DFT results

At the r2SCAN meta-GGA level, CuNiO2 (C2/m) (biaxially strained by -1% in the (001) plane) (remark: doubtful) shows a net magnetic moment μ of 0.25 Bohr magnetons per atom.
At the HSE06 hybrid DFT level, VRuIrPt (Pmmm) shows an average DOS within approximately ±0.2 eV of the Fermi level of 0.308 states/eV per atom and an average Fermi velocity of 7.625 10⁵ m/s.
According to LMBJ, Ba2ScAsO6 (Fm-3m) (remark: doubtful) has a hole eff. mass (directional harmonic avg.) of 1.570 m_0.
According to HSE06 hybrid DFT, Ca2ZnAs2 (Cmc21) has a calculated VBM–CBM gap of 1.58 eV.
According to r2SCAN meta-GGA, NaCaLuH6 (P-6) (-1.5% biaxial strain in the (0001) plane) has a lowest zone-centre optic mode frequency (negative when imaginary) of 49.33 cm-1, a direction-averaged optical dielectric constant of 4.242, a zero-frequency electronic refractive index (directional average) of 2.060 and a ne − no of 0.038.
According to r2SCAN meta-GGA, CdZnSnSe4 (I-4) (biaxially strained by +2% in the (001) plane) has an out-of-plane strain normal to (001) of -2.264 %.
At the r2SCAN+D3(BJ) level, Sb2PS2 (C2/m) shows a hole eff. mass (directional harmonic avg.) of 0.372 m_0 and a highest zone-center phonon frequency of the computed cell of 448.9 cm-1.
At the r2SCAN meta-GGA level, Al5Ge3 (P1) (remark: doubtful: it relaxed to a cell whose proportions differ from the given one's by over 8%) shows an average DOS within approximately ±0.2 eV of the Fermi level of 0.216 states/eV per atom, a Voigt–Reuss–Hill shear modulus of 29.32 GPa, a Young's modulus (Voigt–Reuss–Hill average) of 75.22 GPa, an isotropic Poisson ratio (VRH) of 0.283, a longitudinal wave velocity of the polycrystalline aggregate of 5.239 km s⁻¹ and a S-wave velocity of the polycrystalline material of 2.884 km s⁻¹.
At the HISS level, 3R-copper indium oxide shows a calculated VBM–CBM gap of 2.68 eV.
At the r2SCAN meta-GGA level, Lu2Sn (P63/mmc) shows an average DOS within approximately ±0.2 eV of the Fermi level of 1.155 states/eV per atom, an orientationally averaged unscreened plasma frequency of 4.071 eV, an ωp (basal plane) of 3.364 eV, a c-axis unscreened plasma energy of 5.205 eV, a ρ0λ averaged over transport directions of 11.43 10⁻¹⁶ Ω m² and a ρ0λ within the basal plane of 16.92 10⁻¹⁶ Ω m².
According to r2SCAN+SOC, BaCuSi (P63/mmc) has an average DOS within approximately ±0.2 eV of the Fermi level of 0.649 states/eV per atom.
At the GGA-PBEsol level, Ba2LaTaO6 (R-3) (+1.2% biaxial strain in the (10-10) plane) (remark: without LO-TO splitting) shows an ω_max(Γ) of 764 cm-1.
At the r2SCAN+rVV10 level, Ag2CdZrSe2Te2 (Fmm2) shows a ΔEf of -0.55 eV/atom.
According to GGA-PBEsol, In2Ga3P2As3 (Imm2) (-1% biaxial strain in the (001) plane) has a mean atomic volume of 23.4 A^3/atom.
In experiments on ZnSiAs2 (I-42d), the band gap is 1.7 eV (chalcopyrite, 300 K, direct). According to HISS, chalcopyrite zinc silicon arsenide has a calculated VBM–CBM gap of 2.03 eV.
According to GGA-PBEsol, SrZrCo2 (P4/mmm) has a mean atomic volume of 18.1 A^3/atom.